Simulation summary

formula & case & method & remark & result \\
\hline
amorphous SiO2 surface bearing 4.1 OH groups per nm² & reaction O-H* + SiPh(OMe)3 → O-SiPh(OMe)2* + MeOH (SiPh(OMe)3 = trimethoxy(phenyl)silane), at a gas pressure of 10 Pa, in a 1.45 nm² simulation cell & transition-state theory on r²SCAN+rVV10 & not checked against measurements; one patch of a glass that a learned potential made; the slab has a lower form & Arrhenius activation energy for product desorption into the gas phase at 250 °C 0.41 eV; base-10 logarithm of the Arrhenius A factor for release of the gaseous product from the surface, in s⁻¹, at 250 °C 15.3; log10(k_des/s⁻¹) of the gaseous product at 250 °C 11.4 \\
aqueous-phase ligand exchange [Fe(H2O)6]²⁺ + C3H3N2⁻ → [Fe(C3H4N2)(OH)(H2O)4]⁺ + H2O & ligand, in any protonation state: pyrazole & r²SCAN-D4/SMD//B3LYP-D4 with no outer waters & the same calculation in ωB97M-V/SMD missed its lab check; the method's mean absolute error on like measurements is 8.8 log units & decadic logarithm of the complexation constant at 25 °C 15.5 \\
reaction Ir(MeCp)(chd)(g) + 6 N2H4(g) → Ir(s) + 12 HCN(g) + 27/2 H2(g) & chd: 1,3-cyclohexadiene & rev-vdW-DF2 & this method missed its lab check, putting depositions too far uphill & reaction energy (electronic) 13.57 eV; Gibbs reaction energy at 200 °C, all gases at 1 bar each -2.69 eV; Gibbs reaction energy at 300 °C, all gases at 1 bar each -5.30 eV; Gibbs reaction energy at 400 °C, all gases at 1 bar each -7.96 eV \\
gaseous Ti(NHMe)(OMe)3⁻ & doublet, anion of: trimethoxo(methylamido)titanium & ωB97X-D3(BJ) & - & internuclear separation R(Ti–N) 1.976 Å; minimum Ti–O distance between central atom and ligand 1.911 Å; longest centre–ligand distance r_max(Ti–O) 1.938 Å; smallest angle subtended at titanium by its nitrogen and oxygen neighbours 100 °; maximum N-Ti-O angle 111 °; minimum O-Ti-O angle 109 ° \\
single Ir atom on free-standing monolayer 1H-WS2 with one S of the top layer substituted by O & - & HSE06+rVV10 on r²SCAN+rVV10 geometries & the same calculation in r2SCAN+rVV10 missed its lab check; a lower state that displaces an atom of the sheet isn't counted & binding strength at the deepest site, measured from the isolated atom (positive if bound) 2.67 eV; lowest-energy-site energy with respect to an adatom on the pristine monolayer 0.01 eV \\
a-Al2O3/a-InGaZn4O7 interface with a nearby oxygen vacancy & at a depth of 2.1 Å in amorphous Al2O3 from interface 2, 3-fold coordinated by Al & HSE06 & one site in one model & spin-only total magnetic moment of the supercell, charge state 0 0.00 μB; shortest Al-Al distance across the vacancy in charge state 0 2.56 Å \\
CH3CCN(CH3)CH3* on Al/Ni-terminated NiAl(110) & - & optB88-vdW//rev-vdW-DF2 & the same calculation in rev-vdW-DF2 missed its lab check on binding energies & ΔG_ads (harmonic approximation, 200 °C, 10 Pa) -0.69 eV; ΔG_ads (harmonic approximation, 300 °C, 10 Pa) -0.37 eV; ΔG_ads (harmonic approximation, 400 °C, 10 Pa) -0.05 eV \\
freestanding (010)-oriented Hf0.5Zr0.5O2 thin film 8 cation layers thick, cut from the ferroelectric orthorhombic Pca2_1 phase & polar axis c, Hf and Zr in alternate planes, in-plane lattice relaxed, with areas as cut, bare & r²SCAN+rVV10 & this method missed its lab check & (d_1,2 − d_bulk)/d_bulk for cation planes numbered from the surface (mean over both sides of the slab) -3.5 %; (d_2,3 − d_bulk)/d_bulk for cation planes numbered from the surface (mean over both sides of the slab) 0.2 %; (d_3,4 − d_bulk)/d_bulk for cation planes numbered from the surface (mean over both sides of the slab) -0.5 %; (d_4,5 − d_bulk)/d_bulk for cation planes numbered from the surface (mean over both sides of the slab) 0.0 % \\
gas-phase dissociative ionization e⁻ + PHMe2 → PHMe + CH3⁺ + 2 e⁻ & - & r²SCAN-D4//ωB97X-D3(BJ) & not checked against measurements & Eth (thermochemical, 0 K) 12.94 eV \\
Ta in place of one W atom in the top plane of the W(100) surface & - & rev-vdW-DF2 & this method missed its lab check on pure metals; a whole plane shifted sideways, so it may depend on the slab's size & substitution energy of Ta for W relative to bulk Ta and bulk W -0.67 eV; energy change on moving the impurity to this site from an equivalent site 4.6 Å below the surface -0.41 eV \\
gas-phase reaction InMeF2 → InMeF + F & - & a collision-limit estimate on ωB97M-V//PBE0-D3(BJ) & not checked against measurements & log10 of the upper-bound first-order rate constant (s⁻¹) in the high-pressure limit at 200 °C -33.8; log10 of the upper-bound first-order rate constant (s⁻¹) in the high-pressure limit at 300 °C -24.8; log10 of the upper-bound first-order rate constant (s⁻¹) in the high-pressure limit at 400 °C -18.5 \\
amorphous In-Ga-Zn-O (In:Ga:Zn = 4:2:3) & O atom (bonded to 3 In and 1 Ga at 1.84 to 2.56 Å), defect-free, melt-quenched sample 2 & LAK on r²SCAN geometries & such values missed their lab check; a learned potential made the glass & ¹⁷O quadrupolar coupling constant C_Q -3.62 MHz \\